Simulation summary

atomic Ta adsorbed on Al-terminated Al3Ta(110) by rev-vdW-DF2 -> nearest-neighbor distance from adsorbate Ta to surface Ta 2.50 Å, d$_{min}$(Ta–Al), adsorbate Ta to surface Al 2.74 Å